{"compound": "β-Si₃N₄", "system": "Al(Si)–Hᵢ center, M_tot = 0 μ_B at q = 0, M_tot = 1 μ_B at q = -1, metastable state at q = 0", "method": "HISS", "remark": "one charge is never the lowest (negative U); this method missed its lab check", "trap level E_t − E_v (−/0) [eV]": 5.13, "trap depth E_c − E_t (−/0) [eV]": 1.49}
{"compound": "antimonselite (Sb₂Se₃)", "system": "Sn(Se) center, Wyckoff position 4c, coordinated by 3 Sb at an average distance of 2.87 Å", "method": "r²SCAN+rVV10 with HSE06 band edges", "trap level E_t − E_v (2+/4+) [eV]": 0.59, "trap depth E_c − E_t (2+/4+) [eV]": 0.83, "trap level E_t − E_v (0/2+) [eV]": 0.59, "trap depth E_c − E_t (0/2+) [eV]": 0.82}